Formula  Symmetry  Method  Result
Ag2Cr3TaS8  Pmna  r²SCAN  hole mass along the b-axis 0.32 m_0; c-axis hole mass m$_h$,c 0.94 m_0; hole effective mass along the a axis 2.3 m_0
AgMn$_2$InS$_4$  I$\bar{4}$2m  r²SCAN  m$_h$* (ab plane) 5.3 m_0; c-axis hole mass m$_h$,c 2.2 m_0
K$_2$MgZnP$_2$  Ibam  r²SCAN  c-axis hole mass m$_h$,c 0.47 m_0; hole effective mass along the a axis 0.51 m_0; hole mass along the b-axis 15 m_0
LiLaS2  P21/c  r²SCAN  hole effective mass along a direction 2° from [101] 0.42 m_0; hole effective mass along a direction 2° from [10$\bar{1}$] 0.95 m_0; hole mass along the b-axis 3.1 m_0
KHgPdCl$_6$  C2  r2SCAN+rVV10  effective hole mass along a direction tilted 9° from the c axis 22 m_0
Ca3ScTa3N8  R-3m  r²SCAN  m$_h$* (ab plane) 0.38 m_0; c-axis hole mass m$_h$,c 3.3 m_0
C$_{14}$H$_6$Br$_2$S$_4$  P2$_1$/c  r2SCAN+rVV10  hole effective mass along the a axis 2.2 m_0; m$_h$* (⊥ ab plane) 37 m_0
Sr$_3$MgBr$_8$  C222  r2SCAN+rVV10  hole effective mass along the a axis 2.0 m_0; c-axis hole mass m$_h$,c 2.5 m_0; hole mass along the b-axis 46 m_0
Ca2CoSi2O7  P-421m  r2SCAN+U  m$_h$* (ab plane) 16 m_0
CaLa$_3$Co$_2$O$_8$  Cm  r2SCAN+U  c-axis hole mass m$_h$,c 0.25 m_0; hole mass along the b-axis 2.6 m_0
K2PbUSe4  P2/m  r2SCAN+rVV10  hole mass along the b-axis 0.72 m_0
CsNH$_2$SO$_3$  Pnma  r²SCAN  hole effective mass along the a axis 31 m_0; hole mass along the b-axis 36 m_0
C4H6AgN3O3S  P-1, No. 2  r2SCAN+rVV10  m$_h$ at 7° to the (001) plane normal 7.0 m_0; m$_h$* (14° from b) 16 m_0
Cd$_2$V$_2$O$_7$  P$\bar{1}$  r²SCAN  hole effective mass m$_h$* at 16° from the b* axis 4.3 m_0; m$_h$ at 12° to the (001) plane normal 5.6 m_0; hole band mass in a direction inclined at 14° to [100] 10 m_0
GdOBr  P4/nmm  r2SCAN+rVV10  m$_h$* (ab plane) 2.2 m_0; c-axis hole mass m$_h$,c 1.4 m_0
CsLiFe$_2$Br$_8$  C2/m  r2SCAN+U+rVV10  hole mass along the b-axis 1.2 m_0; hole band mass in a direction inclined at 3° to [100] 6.4 m_0
Ag$_2$PbSnF$_8$  P2/m  r²SCAN  hole mass along the b-axis 3.4 m_0; c-axis hole mass m$_h$,c 13 m_0
BaSc$_4$Si$_5$O$_{17}$  P2$_1$/m  r²SCAN  hole band mass in a direction inclined at 5° to [100] 9.0 m_0; hole mass along the b-axis 15 m_0; m$_h$ at 5° to the (001) plane normal 22 m_0
Na$_3$PtGa$_3$O$_8$  R$\bar{3}$m  r²SCAN  m$_h$* (ab plane) 4.6 m_0
bayerite Al(OH)$_3$  P2$_1$/c  r2SCAN+rVV10  hole effective mass along [101] 5.2 m_0; hole mass along the b-axis 9.6 m_0; hole effective mass along a direction 3° from [10$\bar{1}$] 10 m_0
LiIO$_2$F$_2$  Cmcm  r²SCAN  c-axis hole mass m$_h$,c 0.80 m_0; hole effective mass along the a axis 5.2 m_0; hole mass along the b-axis 14 m_0
RbPr(CO$_3$)$_2$  C2/c  r²SCAN  m$_h$ at 20° to the (001) plane normal 3.4 m_0; hole mass along the b-axis 7.1 m_0; hole effective mass along a direction 10° from [10$\bar{1}$] 17 m_0
TlH$_2$AsO$_4$  Fdd2  r²SCAN  hole mass along the b-axis 3.5 m_0; hole effective mass along the a axis 3.8 m_0; c-axis hole mass m$_h$,c 5.5 m_0
Ca$_2$HgO$_2$Br$_2$  C2/m  r²SCAN  effective hole mass along a direction tilted 14° from the c axis 0.88 m_0; hole mass 14° off the bc-plane normal 2.0 m_0; hole mass along the b-axis 2.2 m_0
Yb$_5$O$_4$(SeO$_3$)$_2$Cl$_3$  C2/m  r²SCAN  hole mass along the b-axis 1.4 m_0; hole effective mass along the a axis 34 m_0
NaGdCu2F8  I422  r²SCAN  m$_h$* (ab plane) 19 m_0
AcIn$_2$PuTe$_4$  P2/m  r2SCAN+rVV10  effective hole mass along a direction tilted 3° from the c axis 0.38 m_0; hole mass along the b-axis 0.57 m_0; hole mass 3° off the bc-plane normal 0.65 m_0
KBC$_4$O$_8$  Cmcm  r²SCAN  hole mass along the b-axis 6.7 m_0; hole effective mass along the a axis 14 m_0; c-axis hole mass m$_h$,c 15 m_0
C13H16ClNOS  P-1  r2SCAN+rVV10  m$_h$* (17° from b) 3.0 m_0; hole band mass in a direction inclined at 19° to [100] 19 m_0; m$_h$* (⊥ ab plane) 48 m_0
NH$_5$VSe$_2$O$_7$  P2$_1$/m  r2SCAN+U  effective hole mass along a direction tilted 6° from the c axis 7.2 m_0; hole mass along the b-axis 17 m_0; hole mass 6° off the bc-plane normal 22 m_0
NaV(SO$_4$)$_2$  C2/m  r2SCAN+U  hole effective mass along the a axis 4.2 m_0; hole mass along the b-axis 9.5 m_0
C$_{11}$H$_{15}$N$_3$O$_5$  P$\bar{1}$  r2SCAN+rVV10  hole mass 23° off the bc-plane normal 26 m_0